DFT results

gas-phase dissociation SiF2(OiPr) → SiF2 + OiPr | B2GP-PLYP-D3(BJ)//ωB97X-D3(BJ) (remark: not checked against measurements) | BDE at 0 K: 3.01 eV
bare W(110) slab, reaction MoCl5 → MoCl4* + Cl* at a full inhibitor layer of 1-hexyne (bound by BuCCH → C6H9* + ½ H2; 5.4 per nm²), A = 1.48 nm² per cell | r2SCAN+rVV10 (remark: not checked against measurements) | reaction energy to the adsorbed products, relative to the separated reactants: -0.17 eV
amorphous gallium-zinc oxide (2:1 Ga:Zn), Ga atom (neighbours O at 1.86, 1.90 and 1.99 Å; H at 1.57 Å; nearest metal Ga at 3.06 Å; 1.57 Å from the defect) at an O vacancy holding two H (charge 0; as two H on metals; the missing O was bonded to 3 Ga; nearest metals Ga at 1.6 Å, Ga at 2.2 Å, Ga at 3.1 Å, Zn at 3.2 Å and Ga at 3.3 Å) | LAK ΔSCF on r2SCAN geometries (remark: not checked against measurements; a learned potential made the glass) | ΔBE(Ga 2p) relative to the Ga mean in the defect-free film: 0.09 eV
slab model of the monoclinic HfO2 (111) surface (P21/c, free-standing, 5 cation layers), O → 2 F substitution, 4 per 49 Å² on each side | r2SCAN+rVV10 (remark: not checked against measurements) | average surface M–O_3c bond length: 2.05 Å | average Bader charge on surface O atoms bonded to 3 cations: -1.27 e | average surface M–O_4c bond length: 2.21 Å | average Bader charge on surface O atoms bonded to 4 cations: -1.35 e
WSi2 in I4/mmm, C11b crystal, stretched in the [001] direction, cell otherwise free to relax | r²SCAN (remark: past the first instability in r2SCAN) | ΔV/V_0 at 10% tensile strain: 6.6 % | ΔV/V_0 at 12.5% tensile strain: 8.2 % | ΔV/V_0 at 15% tensile strain: 9.8 % | ΔV/V_0 at 17.5% tensile strain: 11.6 % | ΔV/V_0 at 20% tensile strain: 13.4 %
WN in Pm-3m, substitutional Ag on the N site | r²SCAN | q_Bader(Ag): -0.15 e | atomic magnetic moment of silver: 0.0 μ_B | Ω_rel: 10.8 Å^3 | closest Ag-N contact: 2.31 Å | closest Ag-W contact: 2.59 Å
Pt (111) surface, no adsorbates, etch step HF(g) → F (on 1 Pt) + H (on 1 Pt) (HF breaking its H-F bond), surface area of 1.07 nm² per cell | rev-vdW-DF2//r2SCAN+rVV10 (remark: not checked against measurements; its electronic state is in doubt) | pre-reaction adsorption energy, negative for a bound state: -0.15 eV | reaction energy relative to the separated reactants: 0.38 eV
gas-phase reaction CH3CH2OH + Si(NH2)4 → NH3 + Si(NH2)3(OCH2CH3), second reactant: a molecular model of an amino group; surface modeled: silicon nitride | PBE0-D3(BJ)//ωB97X-D3(BJ) (remark: not checked against measurements) | molar reaction enthalpy Δ_rH at T = 298 K: -45.2 kJ/mol